## Hf6ZnGa2 (P-62m)
DFT (r2SCAN) results
number of electrons in occupied 5d states per Hf atom: 3.1
occupied Hf 5d band center relative to the Fermi level: -1.54 eV
number of electrons in occupied 3d states per Zn atom: 9.9
occupied Zn 3d band center relative to the Fermi level: -7.45 eV
number of electrons in occupied 4s states per Ga atom: 1.1
occupied Ga 4s band center relative to the Fermi level: -6.65 eV

## MgSrGe₂ (No. 62)
DFT (r2SCAN) results
number of electrons in occupied 4s states per Ge atom: 1.6
occupied Ge 4s band center relative to the Fermi level: -9.08 eV
number of electrons in occupied 4p states per Ge atom: 3.6
occupied Ge 4p band center relative to the Fermi level: -3.13 eV

## Sn₂ZnAuCa₂ (No. 187)
DFT (r2SCAN) results
number of electrons in occupied 5p states per Sn atom: 3.9
occupied Sn 5p band center relative to the Fermi level: -2.14 eV

## Tl3TiCl7 (Cm)
r²SCAN+rVV10 results
number of electrons in occupied 6s states per Tl atom: 1.9
Tl 6s-band center vs. VBM (occupied states): -3.10 eV
number of electrons in occupied 6p states per Tl atom: 0.8
number of electrons in occupied 3d states per Ti atom: 2.4
number of electrons in occupied 3p states per Cl atom: 5.4
Cl 3p-band center vs. VBM (occupied states): -2.18 eV

## AlCu₂La₆ (No. 71)
DFT (r2SCAN) results
number of electrons in occupied 3p states per Al atom: 2.1
occupied Al 3p band center relative to the Fermi level: -1.37 eV

## umbite-type K₂TiSi₃O₉·H₂O
DFT (r2SCAN) results
number of electrons in occupied 3p states per Si atom: 0.9
Si 3p-band center vs. VBM (occupied states): -4.07 eV
number of electrons in occupied 2p states per O atom: 5.1
O 2p-band center vs. VBM (occupied states): -2.32 eV

## Co₃TmP₂ (No. 59)
DFT (r2SCAN) results
number of electrons in occupied 5d states per Tm atom: 2.4
number of electrons in occupied 3d states per Co atom: 7.9
occupied Co 3d band center relative to the Fermi level: -2.21 eV
number of electrons in occupied 3p states per P atom: 3.7
occupied P 3p band center relative to the Fermi level: -5.23 eV

## Ga₂PdNb (No. 123)
DFT (r2SCAN) results
number of electrons in occupied 4p states per Ga atom: 2.1
occupied Ga 4p band center relative to the Fermi level: -3.97 eV

## FeLiCs₂H₆ (No. 164)
DFT (r2SCAN) results
number of electrons in occupied 5p states per Cs atom: 6.0
Cs 5p-band center vs. VBM (occupied states): -9.16 eV
number of electrons in occupied 3d states per Fe atom: 6.8
Fe 3d-band center vs. VBM (occupied states): -1.56 eV
number of electrons in occupied 1s states per H atom: 1.4
H 1s-band center vs. VBM (occupied states): -3.14 eV

## Au₅Ir₂La₄ (No. 10)
DFT (r2SCAN) results
number of electrons in occupied 5d states per Au atom: 9.6
occupied Au 5d band center relative to the Fermi level: -4.75 eV

## Ga₅Pd₂Sc₅ (No. 71)
DFT (r2SCAN) results
number of electrons in occupied 3d states per Sc atom: 1.8
occupied Sc 3d band center relative to the Fermi level: -1.62 eV
number of electrons in occupied 4d states per Pd atom: 9.2
occupied Pd 4d band center relative to the Fermi level: -3.71 eV
number of electrons in occupied 4s states per Ga atom: 1.2
occupied Ga 4s band center relative to the Fermi level: -6.63 eV

## C₁₂H₁₂EuNaO₁₂ (No. 20)
r²SCAN+rVV10 results
number of electrons in occupied 5d states per Eu atom: 1.2
Eu 5d-band center vs. VBM (occupied states): -4.07 eV
number of electrons in occupied 4f states per Eu atom: 6.2
Eu 4f-band center vs. VBM (occupied states): -1.12 eV
number of electrons in occupied 1s states per H atom: 0.5
H 1s-band center vs. VBM (occupied states): -5.83 eV

## Mn₃GeN (No. 221)
DFT (r2SCAN) results
number of electrons in occupied 2p states per N atom: 4.4
occupied N 2p band center relative to the Fermi level: -6.11 eV

## OsAcCaO₆ (No. 149)
DFT (r2SCAN) results
number of electrons in occupied 2p states per O atom: 4.8
occupied O 2p band center relative to the Fermi level: -3.51 eV

## KLaSiC₄N₈ (No. 18)
DFT (r2SCAN) results
number of electrons in occupied 3p states per K atom: 6.0
K 3p-band center vs. VBM (occupied states): -12.54 eV
number of electrons in occupied 5d states per La atom: 1.2
La 5d-band center vs. VBM (occupied states): -3.65 eV
number of electrons in occupied 4f states per La atom: 0.2
La 4f-band center vs. VBM (occupied states): -2.44 eV

## HgMnSe₄C₄N₄ (No. 82)
DFT (r2SCAN) results
number of electrons in occupied 5d states per Hg atom: 10
Hg 5d-band center vs. VBM (occupied states): -5.96 eV
number of electrons in occupied 3d states per Mn atom: 5.2
Mn 3d-band center vs. VBM (occupied states): -1.78 eV
number of electrons in occupied 2p states per C atom: 2.2
C 2p-band center vs. VBM (occupied states): -4.23 eV

## Ca3Cu8Sn4 (P63mc)
DFT (r2SCAN) results
number of electrons in occupied 3d states per Cu atom: 9.8
occupied Cu 3d band center relative to the Fermi level: -3.16 eV
number of electrons in occupied 5s states per Sn atom: 1.6
occupied Sn 5s band center relative to the Fermi level: -7.77 eV
number of electrons in occupied 5p states per Sn atom: 3.8
occupied Sn 5p band center relative to the Fermi level: -2.77 eV

## Ga₃In₃Y₂ (No. 47)
DFT (r2SCAN) results
number of electrons in occupied 4d states per Y atom: 2.4
occupied Y 4d band center relative to the Fermi level: -2.41 eV
number of electrons in occupied 5s states per In atom: 1.1
occupied In 5s band center relative to the Fermi level: -5.66 eV
number of electrons in occupied 5p states per In atom: 1.9
occupied In 5p band center relative to the Fermi level: -3.35 eV

## Sn₃Ho₂Pb₃S₁₂ (No. 26)
DFT (r2SCAN) results
number of electrons in occupied 5p states per Sn atom: 2.0
number of electrons in occupied 3p states per S atom: 4.7
S 3p-band center vs. VBM (occupied states): -2.16 eV

## Al₂Ni₄ZrHf (No. 187)
DFT (r2SCAN) results
number of electrons in occupied 3p states per Al atom: 2.5
occupied Al 3p band center relative to the Fermi level: -3.01 eV

## Cd₂Cs₃Br₂Cl₅ (No. 139)
r²SCAN+rVV10 results
number of electrons in occupied 5p states per Cs atom: 6.0
Cs 5p-band center vs. VBM (occupied states): -6.05 eV
number of electrons in occupied 4d states per Cd atom: 10
Cd 4d-band center vs. VBM (occupied states): -6.74 eV
number of electrons in occupied 4p states per Br atom: 5.7
Br 4p-band center vs. VBM (occupied states): -0.58 eV

## AlGaMnO₄ (No. 63)
r²SCAN+U results
number of electrons in occupied 3p states per Al atom: 0.7
Al 3p-band center vs. VBM (occupied states): -4.91 eV
number of electrons in occupied 2p states per O atom: 5.1
O 2p-band center vs. VBM (occupied states): -4.02 eV

## YbSiF₇ (No. 4)
DFT (r2SCAN) results
number of electrons in occupied 5d states per Yb atom: 0.9
Yb 5d-band center vs. VBM (occupied states): -3.83 eV
number of electrons in occupied 4f states per Yb atom: 13
Yb 4f-band center vs. VBM (occupied states): -1.06 eV
number of electrons in occupied 3p states per Si atom: 0.6
Si 3p-band center vs. VBM (occupied states): -5.68 eV

## InPtRh₂Sc₄ (No. 166)
DFT (r2SCAN) results
number of electrons in occupied 3d states per Sc atom: 1.8
occupied Sc 3d band center relative to the Fermi level: -2.50 eV
number of electrons in occupied 4d states per Rh atom: 8.4
occupied Rh 4d band center relative to the Fermi level: -2.60 eV
number of electrons in occupied 5d states per Pt atom: 8.9
occupied Pt 5d band center relative to the Fermi level: -4.12 eV